First-principles data

## tetragonal SrLaCu2Ga12 (I4/mmm)
SevenNet-l3i5 (machine-learned potential) results
formation energy: -0.35 eV per atom

## tetragonal Sr2MgAu4Ge3 (P-4m2)
N12 results
density of states within about 0.4 eV of the Fermi level: 0.417 states/eV per atom

## monoclinic InVO4 (C2/m), Au substituting for In (site 1 of 2), 1 in 4
WC results
remark: doubtful: it includes the strain energy of another functional's geometry
substitution energy: 5.60 eV

## trigonal Ba3NbCr2O9 (P-3m1)
GGA-PBEsol results
density of states within about 0.4 eV of the Fermi level: 0.361 states/eV per atom
largest spin moment on one atom: 1.865 μB

## hexagonal ZrPdAs (P6_3/mmc), Y on the Zr site (site 1 of 2), 1 in 16
r²SCAN results
lattice constant a: 4.176 Å
lattice constant c: 14.37 Å
mean distance from the doped site to its 14 nearest neighbours: 3.175 Å
change in volume per atom: 0.822 %

## orthorhombic Mn3Al2B2 (100) surface (Cmmm), 4.3 Å film
HSE results
density of states within about 0.2 eV of the Fermi level: 0.254 states/eV per atom
spin polarisation near the Fermi level: 33.72 %
largest spin moment on one atom: 4.266 μB

## orthorhombic Hf2ZrN (100) surface (Cmmm), 9.6 Å film
r²SCAN results
density of states within about 0.2 eV of the Fermi level: 0.656 states/eV per atom

## monoclinic BiSbS3 (C2/m), two-dimensional (2D) nanosheet, 1 layer
N12-SX results
calculated smallest direct gap: 2.154 eV

## double perovskite CrMn2SbO6, neutral Mn vacancy, 40-atom cell
SOGGA11 results
remark: not the ground state
net spin moment of the cell: 45 μB
largest spin moment on one atom: 4.514 μB

## triclinic PbBi3Fe3TiO12 (P1)
HSE results
remark: not the ground state
lattice constant a: 5.348 Å
lattice constant b: 6.084 Å
lattice constant c: 9.555 Å

## RbK2Bi (P-6m2)
r²SCAN results
electron effective mass: 0.10 electron masses

## rhombohedral SrAu6Si (10-10) surface (R-3m), 9.7 Å film
BEEF-vdW results
work function: 4.43 eV

## orthorhombic Ti4N3 (Cmmm), Sn on the Ti site (5-fold site), 1 in 16
HISS results
density of states within about 0.4 eV of the Fermi level: 0.357 states/eV per atom

## cubic Cs2AgRhF6 (Fm-3m)
GGA-PBEsol results
bulk modulus: 52 GPa

## orthorhombic Ba2Ga3Sn5 (C222), Al on the Sn site (site 1 of 4), 1 in 15
GGA-PBEsol results
substitution energy: 0.30 eV

## monoclinic ordered In0.5Al0.5Cl3 (C2), two-dimensional (2D) nanosheet, 2 layers
r2SCAN+rVV10 results
calculated smallest direct gap: 4.623 eV

## hexagonal Zr3Rh2AuAl3 (P-62m), neutral Au-on-Zr antisite defect, 27-atom cell
r²SCAN results
density of states within about 0.4 eV of the Fermi level: 0.445 states/eV per atom

## trigonal ordered Hf0.8Zr0.2S1.8Te0.2 (P3m1), neutral Hf vacancy (site 1 of 4), 45-atom cell, from the pure elements
r2SCAN+D3(BJ) results
remark: doubtful
formation energy: 4.81 eV

## tetragonal Ru2PtGa3 (P4/mmm)
r²SCAN results
density of states within about 0.4 eV of the Fermi level: 0.443 states/eV per atom

## trigonal GeBi4Te7 (P-3m1), Nb on the Bi site (site 2 of 2), 1 in 12
LDA results
net spin moment of the cell: 1.985 μB
largest spin moment on one atom: 1.320 μB

## tetragonal RuFe2Al3 (110) surface (P4/mmm), 6.2 Å film
HSE results
calculated band gap: 0.00 eV

## cubic OsAl (110) surface (Pm-3m), 8.5 Å film
r2SCAN+rVV10 results
density of states within about 0.2 eV of the Fermi level: 0.822 states/eV per atom

## tetragonal CoPd2 (001) surface (I4/mmm), 11.1 Å film
GGA-PBEsol results
density of states within about 0.2 eV of the Fermi level: 1.041 states/eV per atom
spin polarisation near the Fermi level: -65.77 %
largest spin moment on one atom: 2.055 μB

## orthorhombic K3Ta2NbO9 (Cmmm)
r²SCAN results
calculated widest gap near the Fermi level: 2.337 eV
calculated gap between filled and empty levels: 2.337 eV